| Crystal | Space group | Method | Result |
|---|---|---|---|
| monoclinic Ge2PtRh | P21/m, #11 | r2SCAN | plasma frequency ωp 3.93 eV; Fermi velocity vF (rms) 8.32 ×10⁵ m/s; resistivity–mean free path product (ρλ) 26.9 ×10⁻¹⁶ Ω m²; minimum unscreened plasma frequency 2.79 eV; highest plasma frequency ωp in any direction 5.36 eV; product of resistivity and electron mean free path along the most favourable axis 14.7 ×10⁻¹⁶ Ω m² |
| cubic EuF3Li | Pm-3m, #221 | r²SCAN shifted to the HSE06 gap | RI (long-wavelength limit) 1.63; ε_inf 2.67; index of refraction n for 589 nm light 1.66; reciprocal dispersive power 27; direct absorption edge (α = 1 μm⁻¹) 3.55 eV; theoretical absorption edge offset above Eg 0.02 eV |
| trigonal C2Ta3 | P-3m1, #164 | r2SCAN | DOS at EF 0.27 per eV per atom |
| rhombohedral Cl9Cs2Mn3Rb | R-3m, #166 | r²SCAN+U+rVV10 | Néel temperature 63 K; magnetic transition temperature (MFA) 121 K; asymptotic Curie temperature -130 K; spin wave (SW) bandwidth WSW 13 meV; fastest spin-wave speed 5.3 km/s; minimum spin-wave velocity 3.4 km/s |
| Ba5Sb5As2 | C2/m | r²SCAN+rVV10 | enthalpy of formation -1.00 eV per atom |
| La12Co6Bi | Im-3 | r2SCAN | Bader partial charge averaged over La sites 0.88 e; Bader partial charge averaged over Co sites -1.37 e; Bader partial charge averaged over Bi sites -1.72 e |
| Ba3Mg2Au4Ga2 | P-3m1 | r2SCAN | N_5d(EF) of Ba in states/(eV·Ba atom) 0.65; N_5d(EF) of Au in states/(eV·Au atom) 0.077; N_4s(EF) of Ga in states/(eV·Ga atom) 0.044; N_4p(EF) of Ga in states/(eV·Ga atom) 1.35 |
| Ni3CdN | Pm-3m | r2SCAN | interband part of Im ε(ω) at a photon energy of 0.5 eV 68; interband part of Im ε(ω) at a photon energy of 0.75 eV 17; interband part of Im ε(ω) at a photon energy of 1 eV 12; interband part of Im ε(ω) at a photon energy of 1.25 eV 16; interband part of Im ε(ω) at a photon energy of 1.5 eV 12; interband part of Im ε(ω) at a photon energy of 2 eV 10 |
| SrW2O6 | C2/m | r²SCAN+U | absolute local spin moment on W including SOC 0.44 μ_B; net spin moment μS from a spin-orbit calculation 1.96 μB per formula unit |
| monoclinic O5PaPbV | C2/c, #15 | r2SCAN | valence-band effective DOS at room temperature 1.1e+20 per cm³; VB1–VB2 splitting in the spin channel of the VBM 0.09 eV |
| monoclinic CoLa6Ru2 | P21/c, #14 | r2SCAN | Bader partial charge averaged over La sites 0.87 e; Bader partial charge averaged over Co sites -1.48 e; Bader partial charge averaged over Ru sites -1.87 e |
| tetragonal CuGa3Ti12 | P4/mmm, #123 | r2SCAN | enthalpy of formation -0.25 eV per atom |
| trigonal In2NbTi3 | P-3m1, #164 | r2SCAN | mean imaginary dielectric constant ε₂ due to interband transitions at wavelengths of 800 to 2500 nm 36 |
| triclinic Cu(C2SO4F3)2·4H2O | P-1, #2 | r²SCAN+rVV10 | valence-band effective DOS at room temperature 7.7e+20 per cm³; VB1–VB2 splitting in the spin channel of the VBM 0.76 eV; energy offset to the valence-band maximum of the other spin channel 0.24 eV |
| hexagonal B2STa3 | P63/mmc, #194 | r2SCAN | wavelength at the reflectance minimum 400 nm; reflectivity at the dip wavelength 42 % |
| cubic C6N6NiPt | Fm-3m, #225 | r2SCAN | electron effective mass mn* (density of states) 16 m_0; Nc at room temperature 1.6e+21 per cm³; energy separation to the next conduction band of the same spin 0.00 eV; valence-band hole effective mass 35 m_0; density of states effective mass of holes 19 m_0; valence-band effective DOS at room temperature 2.1e+21 per cm³ |